First-principles data

Within r2SCAN, Rh₈SbTe₂ [Immm] is found to have an occupation n_5s per Te atom of 1.6, a centroid of the occupied Te 5s PDOS (EF = 0) of -13.35 eV, an occupation n_5p per Te atom of 3.8 and a centroid of the occupied Te 5p PDOS (EF = 0) of -5.60 eV.

Zr₄Sb₃ [I-43d] was studied in r2SCAN, where its magnitude of CQ(Sb) equals 73.5 MHz and its highest-frequency Sb NQR line equals 22.1 MHz.

Within r2SCAN, Sr₈Pd₅Au [I-4] is found to have an average Bader volume per Sr atom of 21.4 Å3, an average Bader volume per Pd atom of 40.9 Å3 and an average Bader volume per Au atom of 42.0 Å3.

YVF₆ [Fm-3m] was studied in r2SCAN+U, where its occupation n_4d per Y atom equals 0.9, its Y 4d-band center vs. VBM (occupied states) equals -5.27 eV, its occupation n_3d per V atom equals 2.9, its V 3d-band center vs. VBM (occupied states) equals -2.35 eV, its occupation n_2p per F atom equals 5.6 and its F 2p-band center vs. VBM (occupied states) equals -4.69 eV.

Within HSE06, C7H12ClNO3S [P-1] is found to have a calculated band-gap energy of 4.2 eV.

Bi3NbO7 [P-1] was studied in r2SCAN, where its hole eff. mass (22° from [110]) equals 0.65 m_0, its hole eff. mass (16° from [011]) equals 1.6 m_0 and its hole eff. mass (12° from [1−11]) equals 2.3 m_0.

Within r2SCAN, Zr5Al3P [P63/mcm] is found to have a N_4d(EF) of Zr in states/(eV·Zr atom) of 0.90, a N_3p(EF) of Al in states/(eV·Al atom) of 0.38 and a N_3p(EF) of P in states/(eV·P atom) of 0.15.

ZnV4S8 [F-43m] was studied in r2SCAN, where its E_VBM − E_VBM(opposite spin) equals 0.05 eV and its conduction band edge splitting ΔEc between spin channels equals 0.19 eV.

Within r2SCAN, SrAu3Ge2 [C2/m] is found to have a N_4d(EF) of Sr in states/(eV·Sr atom) of 0.34, a N_5d(EF) of Au in states/(eV·Au atom) of 0.12, a N_4s(EF) of Ge in states/(eV·Ge atom) of 0.039 and a N_4p(EF) of Ge in states/(eV·Ge atom) of 0.56.

Within r2SCAN, Zr6Co2In [Immm] is found to have an average Bader volume per Zr atom of 18.7 Å3, an average Bader volume per Co atom of 20.6 Å3 and an average Bader volume per In atom of 29.6 Å3.

YPd₃Si [P4mm] was studied in r2SCAN, where its average Bader volume per Y atom equals 15.2 Å3, its average Bader volume per Pd atom equals 20.2 Å3 and its average Bader volume per Si atom equals 12.3 Å3.

Within r2SCAN+rVV10, Ba₆Bi₂AsN [P2₁/c] is found to have an average Bader volume per Ba atom of 32.0 Å3, an average Bader volume per Bi atom of 66.2 Å3, an average Bader volume per As atom of 43.5 Å3 and an average Bader volume per N atom of 21.7 Å3.

CuAgIn₂ [Imm2] was studied in r2SCAN, where its occupation n_5p per In atom equals 2.2 and its centroid of the occupied In 5p PDOS (EF = 0) equals -3.49 eV.

Na3Ce2YS6 [C2/m] was studied in r2SCAN, where its net magnetic moment μ equals 0.2 μB per atom.

Within r2SCAN, Ba₂Cu₃MgF₁₄ [P-1] is found to have an occupation n_5p per Ba atom of 6.0, a Ba 5p-band center vs. VBM (occupied states) of -10.28 eV, an occupation n_3d per Cu atom of 8.8, a Cu 3d-band center vs. VBM (occupied states) of -3.71 eV, an occupation n_2p per F atom of 5.7 and a F 2p-band center vs. VBM (occupied states) of -3.56 eV.

TaPdP₂ [Pnma] was studied in r2SCAN, where its interband imaginary permittivity ε″ at 0.5 eV equals 41, its interband imaginary permittivity ε″ at 0.75 eV equals 32, its interband imaginary permittivity ε″ at 1 eV equals 34, its interband imaginary permittivity ε″ at 1.25 eV equals 32, its interband imaginary permittivity ε″ at 1.5 eV equals 30 and its interband imaginary permittivity ε″ at 2 eV equals 19.

Within r2SCAN, Ni8GaP2 [P-1] is found to have an occupation n_3p per P atom of 3.8 and a centroid of the occupied P 3p PDOS (EF = 0) of -5.85 eV.

Within r2SCAN, YSc2AuC [P4/mmm] is found to have a ρλ figure of merit along the worst transport axis of 40.3 ×10⁻¹⁶ Ω m².

C₂H₂Cl₂Cu₂N₃ [Pnna] was studied in r2SCAN+rVV10, where its conduction-band density-of-states effective mass equals 4.0 m_0, its NC (300 K) equals 2e+20 cm⁻³, its energy separation to the next conduction band of the same spin equals 0.00 eV, its energy offset to the CBM of the other spin channel equals 3.08 eV, its effective mass of holes equals 3.5 m_0 and its hole DOS effective mass equals 3.5 m_0.

Within r2SCAN, SrLa4Co2 [P-1] is found to have a maximum spin moment within an atomic sphere of 0.44 Bohr magnetons.

Within r2SCAN, MoRhPdPt [P4mm] (remark: metallic, and in good metals electrons carry most of the heat) is found to have a bulk-to-shear modulus ratio of 2.24, a longitudinal sound velocity of 5.25 km/s, a shear-wave speed cs of 2.78 km/s, a vm of 3.10 km/s, a ΘD of 376 K and a minimum lattice thermal conductivity of 1.0 W/(m K).

Within r2SCAN, SrPdSi₃ [I4mm] is found to have a volume per atom of 19 Å^3/atom.

RhIr₂ [P4/mmm] was studied in r2SCAN, where its volume per atom equals 14 Å^3/atom.

Ba₂Al₂S₅ [C2/c] was studied in r2SCAN+rVV10, where its single-crystal elastic constant C11 equals 52.5 GPa, its single-crystal elastic constant C12 equals 31.0 GPa, its single-crystal elastic constant C13 equals 32.1 GPa, its single-crystal elastic constant C22 equals 58.4 GPa, its single-crystal elastic constant C23 equals 23.5 GPa and its single-crystal elastic constant C33 equals 76.7 GPa.

Within HSE06, tantalum(IV) selenide [Fmm2] is found to have a calculated min. direct gap of 0.59 eV.

Within r2SCAN+U, Ni₂ScGeO₆ [P1] is found to have a net magnetic moment μ of 0.0 μB per atom.

Within r2SCAN, ordered Zr₀.₁₈₇₅Ti₀.₈₁₂₅ [Amm2] is found to have a spectral reflectance R(λ) at 450 nm of 59 %, a spectral reflectance R(λ) at 550 nm of 61 %, a spectral reflectance R(λ) at 633 nm of 63 % and a spectral reflectance R(λ) at 650 nm of 63 %.

Recoil-free γ-ray resonance absorption by tin-119 in Ti₆Sn₂C [Fm-3m] was studied in r2SCAN, where its Sn isomer shift δ (vs. CaSnO₃ or SnO₂) equals 1.49 mm/s and its quadrupole splitting ΔEQ of Sn equals 0.00 mm/s.

TiCr₂Ni₉ [P4/mmm] was studied in r2SCAN, where its N_3d(EF) of Ti in states/(eV·Ti atom) equals 0.18, its N_3d(EF) of Cr in states/(eV·Cr atom) equals 1.09 and its N_3d(EF) of Ni in states/(eV·Ni atom) equals 0.72.

sodium scandium pyrophosphate [P2₁/c] was studied in r2SCAN shifted to the HSE06 gap, where its refractive index along the c axis at 589 nm equals 1.61, its refractive index for 589 nm light polarised parallel to the b-axis equals 1.62 and its index of refraction for 589 nm light polarized perpendicular to the bc-plane equals 1.62.

Sc₂MgRh₄Al [P4/mmm] was studied in r2SCAN, where its average Bader volume per Sc atom equals 9.5 Å3, its average Bader volume per Mg atom equals 5.2 Å3, its average Bader volume per Rh atom equals 22.5 Å3 and its average Bader volume per Al atom equals 7.4 Å3.

Within r2SCAN+rVV10, Co(C₄H₆N₈)(N₃)₂ [P-1] is found to have a bulk modulus K of 28 GPa.